Calculated properties

compound & symmetry & case & method & remark & weakest principal phosphorus-31 hyperfine coupling [MHz] & ³¹P principal hyperfine coupling constant (intermediate in magnitude) [MHz] & ³¹P principal hyperfine coupling constant (largest in magnitude) [MHz] \\
\hline
zinc-blende InP & F-43m & hydrogen-vacancy pair (H$_\text{i}$–Vac$_\text{P}$), charge +1, spin 1/2, about Cs symmetry, nucleus: P with 4 In at 2.55 to 2.56 Å, 6.46 Å from the atom with the most spin, mean of 2 alike & hybrid DFT (HSE06) & this charge is never the stable one; the isotropic part lacks core polarization & 35.7 & 36.2 & 50.3 \\